{"compound": "Mg2MnTi3O8", "space_group": "No. 198", "method": "r2SCAN", "total magnetic moment per atom [Bohr magnetons per atom]": 0.00}
{"compound": "Y5ZrN4F4", "space_group": "No. 166", "method": "r2SCAN+D4", "heat of formation [eV/atom]": -2.83}
{"compound": "Lu3O4F", "space_group": "No. 12", "method": "r2SCAN", "crystallographic density D_x [g cm⁻³]": 9.91, "atomization energy per atom [eV/atom]": 7.06}
{"compound": "Mg10Ni9O21", "space_group": "P-3c1", "method": "r2SCAN+U", "modulus of rigidity (G) [GPa]": 108, "modulus of elasticity in tension [GPa]": 268}
{"compound": "CaHgTi2O6", "space_group": "No. 94", "method": "Meep, on r2SCAN with the gap of HSE06", "flat-lens zone efficiency at λ = 633 nm [%]": 55}
{"compound": "Al3(As4O6)(AsO4)3", "space_group": "No. 218", "system": "window: 120 400", "method": "r2SCAN", "frequency of the most intense Raman mode in the 120–400 cm⁻¹ range [cm-1]": 360, "Raman scattering efficiency of the strongest peak in the 120–400 cm⁻¹ range [10⁻⁹ per cm and steradian]": 115.6, "total Raman scattering efficiency in the 120–400 cm⁻¹ range (excluding LO modes) [10⁻⁹ per cm and steradian]": 275.7, "integrated intensity of the strongest Raman peak between 120 and 400 cm⁻¹ relative to the whole spectrum [%]": 26, "highest zone-centre vibrational wavenumber excluding the longitudinal-optical (LO) shift [cm-1]": 1080}
{"compound": "AgCuSnTe3", "space_group": "No. 11", "method": "r2SCAN+rVV10", "crystallographic density D_x [g cm⁻³]": 7.15, "energy relative to competing phases [meV per atom]": 84, "atomization energy per atom [eV/atom]": 3.13, "density of states at the Fermi level [per eV per atom]": 0.46}
{"compound": "Mg2WO5", "space_group": "No. 63", "method": "HSEsol", "heat of formation [eV/atom]": -2.54}